Calculated properties

Crystal & Space group & Case & Functional & Result & experiment \\
\hline
Sc2Ba3Te2O12 & No. 115 & - & DFT-r2SCAN & net magnetic moment 0.0 μB per atom & - \\
Y2CoRuGa2 & Pmc21 & - & DFT-r2SCAN & net magnetic moment 0.0 μB per atom & - \\
Mg2Cd5Sb2Te4 & C2/c & (106) surface & r2SCAN+rVV10 & surface energy 0.4 J/m² & - \\
Mo3ON & P-3m1 & - & DFT-r2SCAN & formation energy -0.8 eV per atom & - \\
BaAl2Ge2 & P-3m1 & - & DFT-r2SCAN & density 4.50 g/cm³; energy above competing phases 17 meV/atom; cohesive energy 3.87 eV/atom; states at Fermi level 0.07 per eV per atom & - \\
MnW2B4 & No. 71 & (015) face & DFT-r2SCAN & surface energy 2.1 J/m² & - \\
Ni2TaTe2 & No. 62 & - & DFT-r2SCAN & bulk modulus 36 GPa & - \\
Ti8Hg4Mg8O11 & No. 166 & - & DFT-r2SCAN & density 6.64 g/cm³; energy above competing phases 65 meV/atom; cohesive energy 4.78 eV/atom; states at Fermi level 0.16 per eV per atom & - \\
Si2O3 (silicon sesquioxide) & No. 148 & - & r2SCAN+rVV10 & calculated band gap 4.6 eV & - \\
V4SiC3 & No. 194 & (10-10) face & DFT-r2SCAN & adsorption energy of whole H2O in r2SCAN -0.74 eV & - \\
WCsO3F & No. 2 & - & DFT-r2SCAN & formation energy -2.6 eV per atom & - \\
CaMn2O4 & Pnma & - & r2SCAN+U & net magnetic moment 0.0 μB per atom & - \\
Ga6Ca5O14 & No. 36 & - & DFT-HSE06 & calculated least direct gap 4.91 eV & - \\
Ti2Mg2C & No. 164 & - & DFT-r2SCAN & volume 17 Å³ per atom & - \\
PdZrSi & No. 62 & - & DFT-r2SCAN & net magnetic moment 0.0 μB per atom & - \\
inverse Heusler Mn2CoSi & F-43m & - & DFT-r2SCAN & volume 11 Å³ per atom & - \\
Mo12CrFe7O48 & No. 146 & - & r2SCAN+U & density 3.38 g/cm³; energy above competing phases 1 meV/atom & - \\
Zr5Cd4PbB8 & P3m1 & - & DFT-r2SCAN & density 7.54 g/cm³; cohesive energy 5.43 eV/atom; states at Fermi level 0.259 per eV per atom & - \\
ZrGaKSe4 & No. 12 & - & DFT-HSE06 & volume 30 Å³ per atom & - \\
Cs2HfI4Br2 & Imm2 & - & DFT-HSE06 & calculated least direct gap 3.10 eV; calculated band gap with spin-orbit coupling 2.79 eV & - \\
AgSbSe2 (silver antimony selenide) & No. 123 & - & r2SCAN+rVV10 & formation energy -0.2 eV per atom & AgSbSe2 (Fm-3m): formation enthalpy = -91 kJ/mol (298 K, EMF) \\
Ga5Ni8Mn3 & No. 221 & - & DFT-r2SCAN & density 8.51 g/cm³; energy above competing phases 25 meV/atom; cohesive energy 4.19 eV/atom; states at Fermi level 0.65 per eV per atom & - \\
PtNi5Mg3 & No. 182 & (10-11) face & DFT-r2SCAN & surface energy 1.8 J/m² & - \\
AgBi8Sc7B16O48 & No. 2 & - & r2SCANh & calculated band gap with spin-orbit coupling 1.51 eV; density 5.53 g/cm³ & - \\